We ran LDA on wurtzite-stannite Cu2ZnGeS4 in Pmn21 and found that its computed largest E_g near the Fermi energy is 0.506 eV and its computed energy separation between the highest filled and lowest empty states is 0.506 eV. Experiment gives it a band gap of 2.07 eV (wurtz-stannite, indirect, E parallel to a, extrapolated to 0 K, polarised optical absorption).
When substitutional silicon on the magnesium site (SiMg) in B8 MgTe (dopant: Si, 4.17%) is calculated with HISS, the computed largest E_g near the Fermi energy is 1.741 eV and the computed energy separation between the highest filled and lowest empty states is 1.741 eV. In the lab, undoped MgTe (phase not stated) shows a band gap of 3.49 eV.